Calculated properties

Ga_Al in Al1 Fe1 Mn1 Mo1 V1 (space group R3m, No. 160) (1 in 7) was studied in DFT-r2SCAN, where its DOS within ~0.4 eV of E_F equals 0.560 states/eV per atom.
Hg_Al in Al1 Co4 Ga1 Ti2 (space group P4/mmm, No. 123) (1 in 4) was studied in DFT-r2SCAN, where its DOS within ~0.4 eV of E_F equals 0.468 states/eV per atom, its spin polarization P close to the Fermi level equals 43.90 %, its total spin magnetic moment of the cell equals 7.395 μ_B and its maximum spin magnetic moment on a single atom equals 0.839 μ_B.
Bi_Sb in Sb1 Sc4 Te3 (space group Cmmm, No. 65) (1 in 4) was studied in vdW-DF-C09, where its DOS within ~0.4 eV of E_F equals 0.706 states/eV per atom.
Within optB88-vdW, neutral V_In (4-fold site) in Ag4 Al1 In3 Sr2 (space group P4̄m2, No. 115) (30-atom cell) is found to have a DOS within ~0.4 eV of E_F of 0.515 states/eV per atom.
Within DFT-PBEsol, Cd substituting for Mg in MgAuBiTe3 (space group P21/m) (1 in 4) is found to have a DOS within ~0.4 eV of E_F of 0.223 states/eV per atom.
W5GeSi9 (space group I4mm) was studied in DFT-HSE06, where its DOS within ~0.4 eV of E_F equals 0.072 states/eV per atom.
Within HSE12s, neutral V_Cu in Al6 Cu1 Ta1 (space group P4/mmm, No. 123) (32-atom cell) is found to have a DOS within ~0.4 eV of E_F of 0.432 states/eV per atom.
Mo1 P4 Ta2 W1 (space group P6̄m2, No. 187) was studied in HISS, where its DOS within ~0.4 eV of E_F equals 0.338 states/eV per atom.